YSbO₄ [C2/c]
functional: DFT (r2SCAN)
nearest-neighbour bond length d(Sb–O): 1.91 Å
nearest-neighbour bond length d(Y–O): 2.25 Å